Simulation summary

r²SCAN run on monoclinic HfO2 (space group No. 14), Be atom occupying a Hf lattice site, charge -2, atom: Hf with 7 O at 2.02 to 2.28 Å and 1 Be at 2.61 Å, 2.6 Å from the defect finished: QTAIM atomic charge of Hf in the ground state = 2.62 e, defect-induced change in the Bader charge on hafnium = -0.03 e